Simulation summary

monoclinic BiNi₂Te₃ [C2/m, No. 12] was studied in r2SCAN+rVV10, where its hyperbolic window width equals 0.00 eV and its ⟨ε_2^inter⟩ (800–2500 nm) equals 42.
orthorhombic Y₂TiSnO₇ [Imma, No. 74] was studied in r2SCAN, where its elastic constant C44 equals 113 GPa, its elastic constant C55 equals 89.4 GPa and its elastic constant C66 equals 114 GPa.